Computed values

DFT-HSE06 run on Sr2CoB2O6 [C2/m], La substituting for Sr, 1 in 6 (remark: not the ground state) finished: calculated gap between filled and empty levels = 1.822 eV, net spin moment of the cell = 8 μB, largest spin moment on one atom = 2.700 μB
DFT-PBEsol run on Al5Ga3P5As3 [No. 8], neutral phosphorus vacancy defect (site 1 of 5), periodic cell with 32 atoms finished: calculated gap between filled and empty levels = 0.000 eV
DFT-HSE06 run on Sn4Ge3Si5 [Pm] finished: calculated gap between filled and empty levels = 0.131 eV
DD-RSH-CAM run on AlInCaS4 [No. 63], neutral calcium on the indium site, periodic cell with 28 atoms finished: calculated gap between filled and empty levels = 0.000 eV
DFT-HSE06 run on RbAu3Si [R3], neutral Au-on-Si antisite, 35-atom cell finished: calculated gap between filled and empty levels = 0.000 eV
DFT-PBEsol run on chalcopyrite copper gallium telluride [No. 122], zirconium replacing copper, 1 of 8 replaced (remark: doubtful: the moment doesn't fit the electron count, so bands are partly filled on this k-mesh) finished: calculated gap between filled and empty levels = 0.000 eV
optB88-vdW run on niobium diarsenide [No. 12], vanadium replacing niobium, 1 of 16 replaced finished: calculated gap between filled and empty levels = 0.000 eV
HISS run on germanium(II) oxide, aluminum replacing germanium in a sheet, 25% Al doping finished: calculated gap between filled and empty levels = 1.750 eV, net spin moment of the cell = 1 μB, largest spin moment on one atom = 0.103 μB
DFT-HSE06 run on VMgO3 [No. 63], antimony replacing magnesium, 25% Sb doping finished: calculated gap between filled and empty levels = 2.901 eV, net spin moment of the cell = 5 μB, largest spin moment on one atom = 1.509 μB
DFT-r2SCAN run on AlGa2In3Sb6 [No. 25], sulfur replacing antimony (site 5 of 6), 1 of 12 replaced finished: calculated gap between filled and empty levels = 0.000 eV
DFT-PBEsol run on In6NPAs4 [No. 6], silicon replacing arsenic (site 2 of 4), 1 of 8 replaced finished: calculated gap between filled and empty levels = 0.000 eV
r²SCAN+rVV10 run on Ge2As2Te5 [P-3m1], Sc substituting for Te (next to 3 As), 1 in 20 finished: calculated gap between filled and empty levels = 0.000 eV